DFT results

TMS-functionalized α-cristobalite SiO2(101) with 2.4 O-TMS and 2.4 OH per nm², C atom (in C2H6N; bonded to 3 H and N; C-N 1.47 Å; one of 2 alike) of reacted Sn(NMe2)4 (split into C4H12N2Sn (with no bond to the surface), C2H6N (on Si) and C3H9N (with CH3 from the slab, with no bond to the surface)), surface concentration Γ = 0.61 nm⁻² / HSE06 ΔSCF on r2SCAN+rVV10 geometries (remark: not checked against measurements; one of several forms of this termination; other products may be lower) / C 1s binding energy shift with respect to C bound to 3 H and one N in gas-phase TDMASn: -1.33 eV
(2×2)-O_hcp/Ru(0001) at θ_O = 0.25, C atom (bonded to O and 2 C) of intact adsorbed hexafluoroacetylacetone (enol), surface concentration Γ = 0.99 nm⁻² / PBEsol ΔSCF on r2SCAN+rVV10 geometries (remark: not checked against measurements) / core-level C 1s binding-energy shift (relative to C bonded to O and 2 C in gaseous Hhfac, 1.31, 1.36 and 1.52 Å from its heavy neighbours, after adding the adsorbate-free surface's work function): -3.18 eV